First-principles data

Within HSE06 ΔSCF on r2SCAN+rVV10 geometries, a surface O atom (bonded to 2 Sn, and to Ga of the adsorbate; 0.7 Å below the adsorbate-free surface's top heavy atom) beside the adsorbed product of the step O-H* + GaEt3 → O-GaEt2* + C2H6 on hydroxylated rutile SnO2(110), 4.7 OH_t and 4.7 OH_b per nm² (coverage 0.78 × 10¹⁴ cm⁻²) (remark: its lab check passed, but had no case like this; the product may have lower forms) is found to have an O 1s core ionization energy (relative to the vacuum level of the surface with no adsorbate, calibrated using one experimental peak) of 536.02 eV and an O 1s core-level shift with respect to the substrate line of -0.02 eV.